MgCu4Sn-type Ni₄YMg, +1% uniaxial strain parallel to [110] by r2SCAN meta-GGA -> average DOS within approximately ±0.2 eV of the Fermi level 0.762 states/eV per atom, strain-induced change in total energy 0.636 meV atom⁻¹, uniaxial normal stress (compression negative) 1.591 GPa
Ni₃MnSe₂S₂ (space group Cmm2, No. 35) by optB86b-vdW -> average DOS within approximately ±0.2 eV of the Fermi level 0.548 states/eV per atom
intermetallic CuCo₄Ni₃ (space group C2/m, No. 12) by r2SCAN meta-GGA -> average DOS within approximately ±0.2 eV of the Fermi level 0.955 states/eV per atom, spin polarization ratio near the Fermi energy -71.37 %, maximum spin magnetic moment on a single atom 1.913 μB
mercury zinc telluride Hg₂ZnTe₃ (space group Immm, No. 71), at the lattice parameters of Cd₂ZnTe₃ by r²SCAN+rVV10 -> average DOS within approximately ±0.2 eV of the Fermi level 0.513 states/eV per atom
intermetallic IrCoRhAl₄ (space group Amm2, No. 38), under biaxial strain of +1% in the (001) plane by optB86b-vdW -> average DOS within approximately ±0.2 eV of the Fermi level 0.447 states/eV per atom
intermetallic V₆WFe (space group Amm2, No. 38), +1% biaxial strain parallel to (001), zero out-of-plane strain by SG4 -> average DOS within approximately ±0.2 eV of the Fermi level 1.108 states/eV per atom
CsCl-type cadmium oxide, under an applied pressure of 3 GPa by HSE06 hybrid DFT -> average DOS within approximately ±0.2 eV of the Fermi level 0.144 states/eV per atom
intermetallic Zr₂CoNi (space group Amm2, No. 38), -2% uniaxial strain parallel to [001] by r2SCAN meta-GGA -> average DOS within approximately ±0.2 eV of the Fermi level 0.826 states/eV per atom, avg. Fermi velocity v_F 3.096 10⁵ m/s, strain-induced change in total energy 1.487 meV atom⁻¹, uniaxial normal stress (compression negative) -1.379 GPa